GGA-PBEsol run on HfTi3N4 (Pm-3m) (remark: doubtful: it includes the strain energy of another functional's geometry) finished: energy of mixing from TiN and HfN in the Fm-3m structure = 37.57 meV/atom
r²SCAN+rVV10 run on rhombohedral barium titanate, N atom occupying an O lattice site, on 1 of 21 sublattice sites (remark: doubtful: it includes the strain energy of another functional's geometry) finished: substitution energy = 5.2 eV
GGA-PBEsol run on LuGaO3 (0 0 1) surface (C2/m), 11.9 Å thick film finished: mean distance to the nearest neighbour = 1.899 Å, distance between the film's outermost nuclei = 10.74 Å, shortest distance between two atoms = 1.791 Å
LAK run on BiSbSe3, Ti atom occupying a Bi lattice site in a sheet, on 1 of 4 sublattice sites finished: theoretical widest gap near the Fermi level = 0.353 eV, theoretical gap between filled and empty levels = 0.352 eV
PET-OMat-S (machine-learned potential) run on Pt2GeSi (0 1 0) surface (Pmc21), 6.1 Å thick film finished: surface energy = 1.4 J/m2
GGA-PBE run on IrCu (1 1 0) surface (P4/mmm), 11.3 Å thick film finished: density of states within about 0.2 eV of the Fermi level = 1.696 states/eV per atom
MS2 run on CaPd3O4 (Pm-3n), N atom occupying an O lattice site, on 1 of 16 sublattice sites (remark: doubtful: it includes the strain energy of another functional's geometry) finished: substitution energy = 3.1 eV
GGA-PBEsol run on Ga3AlP3As (11-20) surface (R3m), 5.8 Å thick film finished: electron affinity = 5.1 eV
HSE06@PBE run on In2AlP3 (Cc), (010) surface, 18.2 Å film finished: ionization energy = 5.8 eV
r²SCAN run on SnSi2O6 (C2) finished: lattice constant a = 9.219 Å, lattice constant b = 4.840 Å, lattice constant c = 5.667 Å, density = 3.558 g/cm³, mean distance to the nearest neighbour = 1.653 Å, mean distance from Sn to its 4 nearest neighbours = 1.934 Å
GGA-PBEsol run on AgInTe2 (R3m), (11-20) surface, 9.2 Å film finished: mean distance to the nearest neighbour = 2.735 Å, distance between the film's outermost nuclei = 7.935 Å, shortest distance between two atoms = 2.685 Å
PET-OMat-S (machine-learned potential) run on YC2 (Immm), Ca substituting for Y, under +1% of biaxial strain in the (100) plane, 1 in 8 finished: substitution energy = 0.7 eV